Formula & Space group & Case & Functional & Remark & Result \\
\hline
yttrium copper sulfide (YCu3S3) & #162 & hole carriers & r2SCAN+SOC & - & thermoelectric power at 900 K and a carrier density of 1e+18 cm⁻³ 708 μV K⁻¹; thermoelectric power at 900 K and a carrier density of 1e+19 cm⁻³ 511 μV K⁻¹; thermoelectric power at 900 K and a carrier density of 1e+20 cm⁻³ 318 μV K⁻¹; thermoelectric power at 900 K and a carrier density of 1e+21 cm⁻³ 150 μV K⁻¹ \\
Ba2GeS5 & #8 & - & r2SCAN+rVV10 and r2SCAN & signs depend on the cell's orientation & d31 coefficient -9.7 pC/N; d32 coefficient 0.5 pC/N; d33 coefficient 10.7 pC/N; d35 coefficient 2.5 pC/N \\
Pt-Al compound Pt2Al & #62 & at 600 kelvin & r²SCAN & metallic, and in good metals electrons carry most of the heat; the lattice part leaves out scattering by electrons, so may be too high & κph 1.3 W/m-K; phonon thermal conductivity of the isotopically pure crystal 1.3 W/m-K; κL at 100 nm grain size 1.1 W/m-K; phonon thermal diffusivity Dph 0.45 mm²/s; CV per unit volume 2.79 MJ/(m³ K); anharmonic linewidth/frequency (heat-capacity-weighted, %) 6.0 \\
YInSeS & #187 & hole carriers & HSE06+SOC & - & thermoelectric power at 600 K and a carrier density of 1e+18 cm⁻³ 430 μV K⁻¹; thermoelectric power at 600 K and a carrier density of 1e+19 cm⁻³ 238 μV K⁻¹; thermoelectric power at 600 K and a carrier density of 1e+20 cm⁻³ 83 μV K⁻¹ \\
Ba2CuO2F & #166 & hole carriers & r2SCAN+SOC & The holes are so heavy that they may hop rather than move in bands, which the calculation assumes & thermoelectric power at 300 K and a carrier density of 1e+18 cm⁻³ 845 μV K⁻¹; thermoelectric power at 300 K and a carrier density of 1e+19 cm⁻³ 647 μV K⁻¹; thermoelectric power at 300 K and a carrier density of 1e+20 cm⁻³ 448 μV K⁻¹; thermoelectric power at 300 K and a carrier density of 1e+21 cm⁻³ 249 μV K⁻¹ \\
Ruddlesden-Popper Ba4Zr3S10 & #139 & - & HSE06+SOC & - & intrinsic Seebeck coefficient along the a axis at 600 K -785 μV K⁻¹; intrinsic Seebeck coefficient along the a axis at 900 K -518 μV K⁻¹; Seebeck coefficient Sc of the undoped material at 600 K 1160 μV K⁻¹; Seebeck coefficient Sc of the undoped material at 900 K 803 μV K⁻¹ \\
yttrium silver chromium oxide (YAgCr2O8) & #82 & hole carriers & r2SCAN+SOC & The undoped crystal's own electrons and holes change the coefficient by 10 μV/K or more up to 10¹⁸ per cm³ at 900 K, and the second set's often at heavier doping and lower temperature too. Those values hang on the gap, and on giving electrons and holes the same relaxation time. r2SCAN usually makes a gap too narrow. HSE06 gives these bands a gap of 2.37 eV; The holes are so heavy that they may hop rather than move in bands, which the calculation assumes & thermoelectric power at 300 K and a carrier density of 1e+18 cm⁻³ 757 μV K⁻¹; thermoelectric power at 300 K and a carrier density of 1e+19 cm⁻³ 559 μV K⁻¹; thermoelectric power at 300 K and a carrier density of 1e+20 cm⁻³ 361 μV K⁻¹; thermoelectric power at 300 K and a carrier density of 1e+21 cm⁻³ 169 μV K⁻¹ \\
manganese gold oxide (MnAuO3) & #11 & - & r2SCAN+U & - & maximum phonon wavenumber 766 1/cm; phonon band centre 372 1/cm; Debye temperature from the first moment of the phonon density of states 715 K; largest gap in the phonon spectrum 25 1/cm; zero-point energy correction 69.3 meV/atom; specific heat cv at 298 K 0.310 kJ/(kg K) \\